Calculated properties

Crystal & System & Method & Remark & Activation barrier from the adsorbed reactant [eV] \\
\hline
elementary step Ir(CH$_{2}$CHCH$_{2}$)(CO)$_{3}$* → Ir(CH$_{2}$CHCH)(CO)$_{3}$* + H* on CH$_{2}$CHCH$_{2}$-covered Ir(211) with 2.2 preadsorbed CH$_{2}$CHCH$_{2}$ per nm² & slab area 1.82 × 10⁻¹⁴ cm² per cell & RPBE//rev-vdW-DF2 & it may split as it lands & 0.56 \\